Simulation summary

a learned potential (on structures that it relaxed and DFT didn't) run on YCu2Zn9 in I41/amd, ion: Zn, by: vacancy, directions: 1 finished: Zn vacancy migration barrier along the lowest-energy path (machine-learning potential) = 0.48 eV